Within r²SCAN, Ge5Sn3 [#8] (strained +2.25% in shear between [010] and [100]) is found to have a computed band gap of 0.00 eV.
SeTe3W2 [#164] was studied in rev-vdW-DF2, where its computed band gap equals 0.57 eV.
Ge8Si7Sn [#8] ((100)-plane biaxial strain: -2.4%) was studied in HSE06@PBE, where its computed band gap equals 0.69 eV.
Within HSE06@PBE, CdGeH2O4 [#6] is found to have a computed band gap of 3.07 eV.
A sheet of MoSeTe (on the lattice of HfSeTe) was studied in HSE06, where its computed band gap equals 0.00 eV.
YSc2AlN4 [C2/m] was studied in r²SCAN, where its computed band gap equals 0.73 eV.
Within GGA-PBEsol, LuSe [#216] is found to have a computed band gap of 0.00 eV.
Within GGA-PBE, Hf2KLaO6 [#225] is found to have a computed band gap of 2.74 eV.